Simulation summary

formula & symmetry & functional & remark & formation energy referenced to the C222 phases of Y$_{3}$In$_{4}$AlN$_{8}$ and Y$_{3}$Ga$_{4}$AlN$_{8}$ [meV per atom] \\
\hline
Y$_{3}$InGa$_{3}$AlN$_{8}$ & C222 & SevenNet-l3i5+D3(BJ) (machine-learned potential) & doubtful: the cell and its end members may not have kept one structure & 1.714 \\